Simulation summary

LiSr2Ge3 (space group Fddd), r2SCAN structure, axes a < b < c | r2SCAN with spin–orbit coupling (remark: its Fermi surface is small, so slight doping could change this greatly) | mean Fermi velocity: 2.22 ×10⁵ m/s